* cubic Cu (space group Fm-3m, No. 225), (111) cleavage through a layer of substitutional Se on Cu sites, Se areal density 4.52 nm⁻², i.e. 1 per 4 in-plane primitive cells, uncharged cell, interlayer spacing 2.06 Å at the cut: r2SCAN+rVV10 on r2SCAN geometries (remark: the same calculation in r2SCAN missed its lab check) change in relaxed ideal work of fracture per Se atom (energy at the new surface minus that in the bulk, negative if embrittling) -1.95 eV, relative change in relaxed work of separation with respect to the pure crystal -37.8 %